- adsorbed BH₃ on TMS-capped α-cristobalite SiO₂(101), 2.4 O-TMS/nm² and 2.4 OH/nm², coverage 0.61 per nm², intact: r2SCAN+rVV10 (remark: distant slab atoms move, so it may depend on the cell's size; one of several forms of this termination; at best metastable, as a reacted form is lower in r2SCAN+rVV10) deformation energy of the surface 0.22 eV, deformation energy of the adsorbate 0.47 eV, interaction energy of the deformed adsorbate and surface -1.51 eV, nonlocal dispersion term of the adsorption energy -0.18 eV, zero-point energy change on adsorption 0.15 eV, highest harmonic wavenumber of the adsorbate 2593 cm-1